[LC-ωPBE-D3(BJ)/SMD//B3LYP-D4 with no outer waters] aqueous conversion of [Ga(C2H4NO2)(H2O)4]²⁺ (octahedral, singlet, ligand bound by 1 amine N and 1 carboxyl O) to [Ga(C2H5NO2)(OH)(H2O)3]²⁺ (octahedral, singlet, ligand bound by 1 amine N and 1 carboxyl O, protonated at carboxyl O), balanced by liquid water; ligand, in any protonation state: glycinate (remark: not checked against measurements): ΔG° at 25 °C = 22.9 kJ/mol
[LC-ωPBE-D3(BJ)/SMD//B3LYP-D4 with no outer waters] aqueous conversion of [TeO(C6H4O2)(OH)3]⁻ (octahedral, singlet, ligand bound by 2 phenolic O) to [TeO(C6H5O2)(OH)4]⁻ (octahedral, singlet, ligand bound by 1 phenolic O, protonated at phenolic O), balanced by liquid water; ligand, in any protonation state: catecholate (remark: not checked against measurements): ΔG° at 25 °C = 28.9 kJ/mol